DFT results

Formula & Symmetry & Case & Theory & Theoretical E_LUMO − E_HOMO [eV] \\
\hline
Sn₃GeSi₂N₈ & Pm & neutral Sn-on-Si antisite defect (site 1 of 2), 28 atoms/cell & HSE06@PBE & 2.243 \\